Simulation summary

r2SCAN meta-GGA predicts that a Ga atom (with a share of the trapped electrons; neighbours O at 1.87, 1.92 and 1.93 Å; nearest metal Zn at 2.34 Å; 3.14 Å from the defect) at interstitial H (charge -1; as a hydroxyl; nearest metals In at 2.5 Å, Ga at 2.6 Å, In at 2.8 Å, In at 2.8 Å and Zn at 2.9 Å) in low-density a-InGaZnO4 (ρ = 5.53 g/cm³) (remark: such values missed their lab check; a learned potential made the glass; it may ionize in a larger cell; metals trap two of the electrons, and in HSE06 such forms are almost never as stable as charge +1) has a ⁷¹Ga C_Q of 25.8 MHz and an EFG tensor asymmetry of 0.63. LAK on r²SCAN geometries gives a Ga atom (bonded to 4 O; to 5 O without the defect; 2.42 Å from the defect) at an O vacancy holding one H (charge -1; as H on metal; the missing O was bonded to 3 Ga and 1 Zn; nearest metals Ga at 2.0 Å, Ga at 2.2 Å, Ga at 2.4 Å, Zn at 2.4 Å and Ga at 3.0 Å) in a-InGaZnO (In:Ga:Zn = 1:3:2) (remark: such values missed their lab check; a learned potential made the glass; it may ionize in a larger cell; metals trap two of the electrons, and in HSE06 such forms are almost never as stable as charge +1; includes a lasting rearrangement of the glass) a ⁷¹Ga C_Q of -20.3 MHz.